{"compound": "hexagonal aluminum nitride", "space_group": "#186", "system": "Ni substituting for Al at an a-type threading edge dislocation (TED), Burgers vector 1/3⟨11-20⟩, line along [0001], glide plane (1-100), core structure: 4 ring, one defect per 10.0 Å of line", "method": "r²SCAN", "nearest-neighbor distance of Ni at the dislocation core, charge state -1 [Å]": 1.89, "Löwdin Q(Ni), core site, charge state -1 [e]": 1.13, "Hirshfeld μ(Ni), core site, charge state -1 [Bohr magnetons]": 1.49, "core-centre distance of the minimum-energy site, charge -1 [Å]": 2.8, "excess Voronoi volume, in the undecorated dislocation core, of the lowest-energy site for defect charge -1 [%]": 12.4}
{"compound": "amorphous La2O3 with one added Ni atom", "system": "q = +3, ensemble mean over amorphous models, lowest-energy site in each", "method": "r²SCAN", "remark": "this method missed its lab check; a learned potential made the glass", "nearest-neighbour distance from Ni [Å]": 1.79}
{"compound": "cubic gallium phosphide", "space_group": "#216", "system": "nickel on the gallium sublattice at the Ga-core 30° Shockley partial dislocation, Burgers vector 1/6⟨112⟩, line along ⟨110⟩, glide plane (111), core structure: glide set, with its core atoms paired along the line, one defect per 15.4 Å of line", "method": "r²SCAN", "nearest-neighbor distance of Ni at the dislocation core, charge state 0 [Å]": 2.16, "Löwdin Q(Ni), core site, charge state 0 [e]": 0.67, "Hirshfeld μ(Ni), core site, charge state 0 [Bohr magnetons]": 0.71, "core-centre distance of the minimum-energy site, charge 0 [Å]": 0.7, "excess Voronoi volume, in the undecorated dislocation core, of the lowest-energy site for defect charge 0 [%]": 1.9}
{"compound": "interstitially incorporated Ni in H-containing amorphous SiOCN (11% H)", "system": "q = 0, ensemble mean over amorphous models, lowest-energy site in each", "method": "r²SCAN", "remark": "this method missed its lab check; the glass is a bond-switching model", "nearest-neighbour distance from Ni [Å]": 1.88}
{"compound": "an extra Ni atom in amorphous SiOₓ with x = 1.5", "system": "charge +1, mean over cells' lowest sites", "method": "r²SCAN", "remark": "this method missed its lab check; the glass is a bond-switching model", "nearest-neighbour distance from Ni [Å]": 2.06}
{"compound": "amorphous Al2SiO5 with one added Ni atom", "system": "q = +3, ensemble mean over amorphous models, lowest-energy site in each", "method": "r²SCAN", "remark": "this method missed its lab check; a learned potential made the glass", "nearest-neighbour distance from Ni [Å]": 1.83}